Computed values

formula  system  functional  remark  ¹⁷O C_Q [MHz]  EFG asymmetry parameter η
amorphous InGaZnO4  O atom (bonded to 1 In, 1 Ga and 1 Zn; 2.43 Å from the defect) at interstitial H (charge -1; as H on metal; nearest metals Ga at 1.6 Å, Zn at 1.8 Å, Ga at 2.9 Å, In at 3.0 Å and Ga at 3.2 Å)  DFT (r2SCAN)  such values missed their lab check; a learned potential made the glass; usually not the lowest form at this charge  5.38  0.38